Simulation summary

thermal ALD of Ir on Ir(111) from Ir(acac)(CO)2, then chd, doses: 10 Pa for 2 s then 100 Pa for 10 s, with 5 s purges, acac: acetylacetonate, chd: 1,3-cyclohexadiene / a mean-field microkinetic model on optB88-vdW//rev-vdW-DF2 (worse than guessing on published processes) (remark: this model missed its lab check; the model has no sink for the precursor's carbon, so any that stays limits growth; no growth of Ir, with solid C favoured; that may be false, as this functional puts deposition too far uphill; a gap in growth may be false, as a full layer can jam in the model) / net Ir growth per cycle (200 °C) 0.030 atoms/nm² / net Ir growth per cycle (300 °C) 0.00 atoms/nm²
thermal ALD of IrSi on Si-terminated IrSi(011) (axes b < a < c) from Ir(acac)3, then Si2Cl6, then H2, doses: 10 Pa for 2 s then 100 Pa for 10 s then 100 Pa for 10 s, with 5 s purges, acac: acetylacetonate / a mean-field microkinetic model on r²SCAN+rVV10//rev-vdW-DF2 (worse than guessing on published processes) (remark: this model missed its lab check; growth from the precursor alone may be false; the model has no sink for the precursor's carbon, so any that stays limits growth; unlimited, CVD-like growth from an endless supply of gas, off the film's composition, with solid C favoured) / net Ir growth per cycle (400 °C) 5.5 atoms/nm² / net Si growth per cycle (400 °C) 0.90 atoms/nm²